Computed values

[r²SCAN+rVV10//rev-vdW-DF2] AlI3 on Al/Co-terminated CoAl(110) in the presence of preadsorbed CO (6.6 × 10¹⁴ cm⁻²), 0.91 nm² cell (remark: the same calculation in rev-vdW-DF2 missed its lab check on clean surfaces; the slab's lower magnetic state isn't used): ΔE_ads (negative for stable adsorption) = -1.69 eV
[RPBE//rev-vdW-DF2] HF adsorbed on Ru(0001) precovered with 13.8 O per nm², 1.02 nm² cell (remark: the same calculation in rev-vdW-DF2 missed its lab check on clean surfaces): ΔE_ads (negative for stable adsorption) = -0.01 eV, ΔE_ads relative to the clean surface (positive = weaker adsorption) = -0.05 eV
[HSE06-D3//r²SCAN+rVV10] acetic acid adsorbed on bare GaSb(110), coverage 0.63 per nm², intact (remark: the same calculation in r2SCAN+rVV10 missed its lab check): binding energy to the surface (negative if bound) = -0.99 eV
[RPBE-D3//r²SCAN+rVV10] EtOH adsorbed on α-cristobalite SiO2(101) with 4.9 Si-H per nm², coverage 0.61 per nm², intact (remark: not checked against measurements): binding energy to the surface (negative if bound) = -0.31 eV